DFT results

CsPbICl2 in P4/mmm | PBE (remark: doubtful: the cell and its end members may not have kept one structure) | energy of mixing from CsPbCl3 and CsPbI3 in the Pm-3m structure: 12.80 meV/atom